First-principles data

crystal  symmetry  system  functional  remark  result
free-standing (011) slab of polar orthorhombic (Pca21) ZrO<sub>2</sub> with 8 cation layers  -  polar axis ∥ c, 1 O removed and 1 NH put in instead at each surface of a 38 Å² cell  HSE06 on r2SCAN+rVV10 geometries  not checked against measurements; includes the effect of the field from its faces' net charge; it may have no barrier to the lower form; only metastable  excess energy per surface area (mean of both faces, relative to the crystal and free NH3 and H2O at 0 K) 2.011 J/m²; energy relative to the bulk monoclinic (P21/c) phase and free NH3 and H2O at 0 K 656.1 meV per cation
gaseous SiF2Br2  -  name: dibromodifluorosilane  G0W0@ωB97X-D3(BJ)//ωB97X-D3(BJ)  -  binding energy of occupied level 7 (counted from the highest, with levels of like energy grouped) 16.2 eV; binding energy of occupied level 8 (counted from the highest, with levels of like energy grouped) 16.6 eV; binding energy of occupied level 9 (counted from the highest, with levels of like energy grouped) 17.5 eV; binding energy of occupied level 10 (counted from the highest, with levels of like energy grouped) 18.3 eV; binding energy of occupied level 11 (counted from the highest, with levels of like energy grouped) 20.0 eV
rearranged form of amorphous HfO2 with F, then modified (O replaced by 2 F: 3.3 per nm²)  -  recoil ejection of HfF from the surface, kick along the outward surface normal applied to HfF as a unit, 1 Hf-O and 5 Hf-F surface bonds, Hf 2.21 Å beneath the topmost atom, 1.19 nm² supercell, T = 0 K  HSE06 on r2SCAN geometries  not checked against measurements; a learned potential made the glass  frozen-atom removal energy (to take neutral HfF far away with every atom frozen) 22.32 eV
4H-SiC  -  vanadium at the silicon position paired with interstitial carbon, 4H polytype, charge +2, spin 1/2, on the quasi-cubic site of Si, about Cs symmetry, nucleus: Si with 4 C at 1.87 to 1.88 Å, 3.27 Å from the atom with the most spin, mean of 2 alike  DD-PBE0 on HSE06 geometries  the isotropic part lacks core polarization  isotropic ²⁹Si hyperfine coupling a -18.2 MHz; axial ²⁹Si hyperfine coupling b (A∥ = a + 2b) -1.72 MHz
Ta<sub>2</sub>O<sub>5</sub> glass  -  reaction Ta-O + H2S → Ta-SH + H-O of one molecule with one Ta-O bond, at a typical Ta–O–Ta linkage of 135°, breaking bond 1.87 Å, target Ta bonded to 6 O, leaving O to 2 Ta  rev-vdW-DF2 on r2SCAN+rVV10 geometries  the same calculation in r2SCAN+rVV10 missed its lab check on reaction energies; a learned potential made the glass; other bonds change too; the search is unsure in glasses with a metal; the molecule splits at another bond first; the attacked bond doesn't fully break  reaction energy (from the free gas and the empty glass, negative if favourable) 1.46 eV
alpha-quartz SiO2  P3221  P on Si's site next to P on Si's site, net spin 1 μB at charge -1 and 0 μB at charge -2, in a metastable form at charge -2  DD-r2SCAN  one charge is never the lowest (negative U); it has rearranged away from the named sites  mass-weighted displacement ΔQ between the charge states (-1/-2) 9.38 amu^½ Å; largest displacement of an atom between the charge states (-1/-2) 1.00 Å
amorphous HfO2 on amorphous In2O3  -  O vacancy with 2 N in place of 2 O beside it (charge +2; 0.6 Å into the amorphous In2O3 from the interface; nearest its centre are Hf at 1.5 Å, N at 1.9 Å and N at 1.9 Å) in a stack  PBEsol on HSE06 geometries  atoms' shifts narrowly missed their lab check; one small model of the interface; includes a wider rearrangement of the stack  initial-state O 1s binding-energy shift caused by the defect (one atom 2.7 Å from the defect's centre, the higher in value of 2 sorts there) 1.73 eV; initial-state In 3d binding-energy shift caused by the defect (one atom 2.9 Å from the defect's centre) 0.49 eV; initial-state In 3d binding-energy shift caused by the defect (one atom 3.3 Å from the defect's centre) -0.09 eV; initial-state O 1s binding-energy shift caused by the defect (one atom 3.4 Å from the defect's centre, the lower in value of 2 sorts there) 0.00 eV; initial-state O 1s binding-energy shift caused by the defect (one atom 3.4 Å from the defect's centre, the higher in value of 2 sorts there) 0.38 eV; initial-state Hf 4f binding-energy shift caused by the defect (one atom 3.4 Å from the defect's centre) 0.16 eV
unfunctionalized (0001) face of hexagonal La<sub>2</sub>O<sub>3</sub>  -  O atom (bonded to H and C, and to La of the surface; donating an H bond to O) of intact adsorbed hexafluoroacetylacetone (enol), surface coverage 0.83 nm⁻²  r2SCAN ΔSCF on r2SCAN+rVV10 geometries  not checked against measurements  initial-state part of the O 1s shift (relative to O bonded to H and C in gaseous Hhfac) -1.94 eV
theta-Al<sub>2</sub>O<sub>3</sub>  -  F<sub>O</sub>–N<sub>O</sub> complex, charge +1, spin 1/2, on the O site with 3 Al at a mean 1.83 Å and the O site with 3 Al at a mean 1.79 Å, about C1 symmetry, nucleus: Al with 4 O at 1.86 to 1.99 Å and 1 N at 1.88 Å, 1.88 Å from the atom with the most spin  HSE06 hybrid DFT  the sign means little, as η is near 1  quadrupole coupling eQVzz/h of ²⁷Al -12.0 MHz; field-gradient asymmetry η 0.96
Bi monomer at an A step (square microfacet) on Rh(111)  -  -  RPBE  the same calculation in r2SCAN+rVV10 missed its lab check on barriers  hopping barrier on the upper terrace 0.167 eV; hopping barrier along the step's foot 0.398 eV; barrier for descending the step by a hop, from its upper edge 0.450 eV; Ehrlich-Schwoebel barrier by a hop (descent saddle less terrace saddle) 0.373 eV; barrier for descending the step by exchange, from its upper edge 0.702 eV; Ehrlich-Schwoebel barrier by exchange (descent saddle less terrace saddle) 0.626 eV
amorphous In-Ga-Zn-O (In:Ga:Zn = 2:3:1)  -  O atom (bonded to 3 Ga; 3.13 Å from the defect) at an O vacancy (charge 0; the missing O was bonded to 1 In, 2 Ga and 1 Zn; nearest metals In at 1.6 Å, Ga at 1.7 Å, Ga at 2.3 Å, Zn at 2.8 Å and Ga at 3.4 Å)  r2SCAN meta-GGA  such values missed their lab check; a learned potential made the glass  quadrupole coupling C_Q of ¹⁷O 6.28 MHz; field-gradient asymmetry η 0.25
the aqueous cleavage of the Si-C bond of SiF3-C(SiH3)3 (a cluster model of SiC or SiCO) by HF  -  3 further explicit waters, etchant at 1 mol/L, associative path  B3LYP-D4/C-PCM  this method missed its lab check  Gibbs energy rise at 25 °C (between the two points that set ωB97M-V's barrier) 159.0 kJ/mol
post-reaction complex of the ligand exchange RuF₅ + Al(CH₃)₂Cl → RuClF₄ + Al(CH₃)₂F in the gas phase  -  quartet spin state  ωB97X-D3(BJ)  -  entropy at 298 K and 1 bar relative to the separated reactants -160.4 J/(mol K); F-Al distance (additional bond between the two reactants) 1.71 Å; F-Al Mayer bond order (additional bond between the two reactants) 0.83; total Hirshfeld charge on the first reactant's atoms -0.55 e; net spin population on the first reactant's atoms 1.95
interstitial O near the interfaces of SiO<sub>2</sub> on 4H-SiC(0001) and (000-1)  -  d = 4.9 Å into 4H-SiC, interface 2, 4H-SiC (000-1) (C face)/SiO<sub>2</sub>, q = +2: bonded to 1 C + 2 Si, q = -2: bonded to 3 Si  HSE06 hybrid DFT  one site in one model  net spin moment (charge state -1) 1 μB; length of the O atom's shortest bond, to C (charge state -1) 1.402 Å; intrinsic atomic orbital (IAO) charge of the O atom (charge state -1) -0.68 e; largest Hirshfeld spin of one atom, on Si (charge state -1) 0.17 μB
solid C15H30N3O6Sb (SMILES CCN(CC)C(=O)[O][Sb]([O]C(=O)N(CC)CC)[O]C(=O)N(CC)CC)  -  molecular solid, R-3, 2 f.u. per primitive cell  rev-vdW-DF2  this method missed its lab check on differences between like compounds; this functional's sublimation energies depend on the pseudopotentials  sublimation enthalpy at 298 K 177.7 kJ/mol
loss of a C atom from CCCHCHCC* to the Ir(100) surface, leaving CCHCHCC* + C*  -  -  harmonic transition-state theory on r2SCAN+rVV10//rev-vdW-DF2  the same calculation in rev-vdW-DF2 missed its lab check on barriers  log10 of the forward rate constant in s⁻¹ (200 °C) -1.7; log10 of the forward rate constant in s⁻¹ (300 °C) 0.9; log10 of the forward rate constant in s⁻¹ (400 °C) 2.8; log10 of the backward rate constant in s⁻¹ (300 °C, per site at unit coverages) -0.3
TiAlN<sub>2</sub>  I4<sub>1</sub>/amd  sulfur diffusing interstitially, in its equilibrium configuration S kicks out a host N atom and occupies its site  RPBE on rescaled r2SCAN geometries  not checked against measurements; the small cell strains the interstitial, raising its energy; the small cell strains the saddle, raising its energy; a lower path may have been missed  migration barrier for diffusion in three dimensions (without zero-point energy) 3.44 eV; migration barrier for diffusion in three dimensions (with zero-point energy from r2SCAN) 3.43 eV
gaseous IrO2I2  -  name: diiododioxoiridium  G0W0@ωB97X-D3(BJ)//ωB97X-D3(BJ)  not checked against measurements  binding energy of occupied level 7 (counted from the highest, with levels of like energy grouped) 11.7 eV; binding energy of occupied level 8 (counted from the highest, with levels of like energy grouped) 12.1 eV; binding energy of occupied level 9 (counted from the highest, with levels of like energy grouped) 12.2 eV; binding energy of occupied level 10 (counted from the highest, with levels of like energy grouped) 12.6 eV; binding energy of occupied level 11 (counted from the highest, with levels of like energy grouped) 12.6 eV; binding energy of occupied level 12 (counted from the highest, with levels of like energy grouped) 13.2 eV
gas-phase dissociative ionization e⁻ + TeCl(NEt2) → TeCl⁺ + NEt2 + 2 e⁻  -  -  ωB97M-V//ωB97X-D3(BJ)  not checked against measurements  thermochemical threshold energy at 0 K 10.79 eV
bare Pt(111)  -  ordered monolayer of the amine C6H7N (R-NH2 → RNH2*, R = phenyl), 5 molecules per nm², 2 per cell  r2SCAN+rVV10 on rev-vdW-DF2 geometries  not checked against measurements  work function of the uncoated surface 5.83 eV
interstitial hydrogen impurity just beneath the (10-11) face of ruthenium  -  least tightly bound of 10 adsorbed H per cell (15.1 per nm²), incorporated at its most favorable site 2.15 to 4.3 Å into the slab, with the others kept on the surface  BEEF-vdW on rescaled rev-vdW-DF2 geometries  the same calculation in rev-vdW-DF2 missed its lab check on pure metals  energy relative to H on the surface 0.73 eV
F at the coincidence interface of Cu(111) with Si-terminated 3C-SiC(111)  -  one solute atom per 0.72 nm², matched at 13:9 surface cells, rotated by 13.9°, SiC strained by -1.4% and -1.4%  GGA-PBEsol  not checked against measurements; an idealized interface, with no sites tried inside the SiC  segregation energy from a substitutional site in bulk Cu (negative if bound) (most stable site) -2.19 eV
zircon-type HfSiO<sub>4</sub>  -  P<sub>Si</sub>–Si<sub>Hf</sub> complex, charge 0, spin 1/2, about C1 symmetry, nucleus: Hf with 8 O at 2.11 to 2.26 Å, 6.21 Å from the atom with the most spin  PBEsol on HSE06 geometries  -  net spin on the atom (in its Voronoi cell) 0.001 electrons
gas-phase ligand-exchange reaction Rh(hfac)(CO)<sub>2</sub> + Al(CH<sub>3</sub>)<sub>2</sub>Cl → RhCl(CO)<sub>2</sub> + Al(hfac)(CH<sub>3</sub>)<sub>2</sub>  -  hfac: hexafluoroacetylacetonate  transition-state theory with Eckart tunneling on ωB97M-V//ωB97X-D3(BJ)  not checked against measurements; overstated, as the saddle lies below the reactants  log10 of the reaction probability per collision (100 °C, high-pressure limit) -0.4; log10 of the reaction probability per collision (200 °C, high-pressure limit) -1.3; log10 of the reaction probability per collision (300 °C, high-pressure limit) -2.2; log10 of the reaction probability per collision (400 °C, high-pressure limit) -2.8